Simulation summary

Within r²SCAN, Al2Au3Zr2 (C2/m) is found to have a reflectance (450 nm) of 52 %, a reflectance (550 nm) of 55 %, a reflectance (633 nm) of 56 % and a reflectance (650 nm) of 56 %.
Within r²SCAN, RhLaSi (Pnma) is found to have a reflectance (450 nm) of 51 %, a reflectance (550 nm) of 50 %, a reflectance (633 nm) of 44 % and a reflectance (650 nm) of 44 %.
Pt2Mg5Sr (Immm) was studied in r²SCAN, where its reflectance (450 nm) equals 63 %, its reflectance (550 nm) equals 68 %, its reflectance (633 nm) equals 72 % and its reflectance (650 nm) equals 72 %.
ZnIr3Ti2 (P4/mmm) was studied in r²SCAN, where its reflectance (450 nm) equals 51 %, its reflectance (550 nm) equals 51 %, its reflectance (633 nm) equals 52 % and its reflectance (650 nm) equals 53 %.
InAuCuLa (F-43m) was studied in r²SCAN, where its reflectance (450 nm) equals 35 %, its reflectance (550 nm) equals 63 %, its reflectance (633 nm) equals 68 % and its reflectance (650 nm) equals 70 %.
Within r²SCAN, Rh3Y2La2 (I213) is found to have a reflectance (450 nm) of 54 %, a reflectance (550 nm) of 54 %, a reflectance (633 nm) of 51 % and a reflectance (650 nm) of 50 %.
Within r²SCAN, InCuMgY (F-43m) is found to have a reflectance (450 nm) of 54 %, a reflectance (550 nm) of 45 %, a reflectance (633 nm) of 42 % and a reflectance (650 nm) of 42 %.
SrCa3Rh (Pm-3m) was studied in r²SCAN, where its reflectance (450 nm) equals 47 %, its reflectance (550 nm) equals 51 %, its reflectance (633 nm) equals 54 % and its reflectance (650 nm) equals 55 %.
Zn5Ni6Mg (Immm) was studied in r²SCAN, where its reflectance (450 nm) equals 44 %, its reflectance (550 nm) equals 56 %, its reflectance (633 nm) equals 62 % and its reflectance (650 nm) equals 63 %.
Within r²SCAN, ZnAuTa4C2 (P-6m2) is found to have a reflectance (450 nm) of 43 %, a reflectance (550 nm) of 50 %, a reflectance (633 nm) of 51 % and a reflectance (650 nm) of 51 %.
Within r²SCAN, CuPd5Mg4 (P4/mmm) is found to have a reflectance (450 nm) of 55 %, a reflectance (550 nm) of 61 %, a reflectance (633 nm) of 69 % and a reflectance (650 nm) of 70 %.
Within r²SCAN, GaMoGe (Fdd2) is found to have a reflectance (450 nm) of 42 %, a reflectance (550 nm) of 50 %, a reflectance (633 nm) of 50 % and a reflectance (650 nm) of 51 %.
PtBiSe (P3m1) was studied in r²SCAN, where its reflectance (450 nm) equals 61 %, its reflectance (550 nm) equals 52 %, its reflectance (633 nm) equals 52 % and its reflectance (650 nm) equals 52 %.
Rh5Zr2Sb (Pbam) was studied in r²SCAN, where its reflectance (450 nm) equals 54 %, its reflectance (550 nm) equals 55 %, its reflectance (633 nm) equals 56 % and its reflectance (650 nm) equals 57 %.
Within r²SCAN, RhCo4Ti (F-43m) is found to have a reflectance (450 nm) of 55 %, a reflectance (550 nm) of 55 %, a reflectance (633 nm) of 62 % and a reflectance (650 nm) of 62 %.
Within r²SCAN, Al6NiY (P4/mmm) is found to have a reflectance (450 nm) of 58 %, a reflectance (550 nm) of 57 %, a reflectance (633 nm) of 57 % and a reflectance (650 nm) of 58 %.